{"formula": "hexagonal ClKNNb", "sg": "P-6m2", "xc": "PBE", "remark": "doubtful: it includes the strain energy of another functional's geometry", "E_f [eV per atom]": -0.61}
{"formula": "tetragonal ordered AlP0.6As0.4", "sg": "I-4m2", "xc": "PBEsol", "E_f [eV per atom]": -0.51}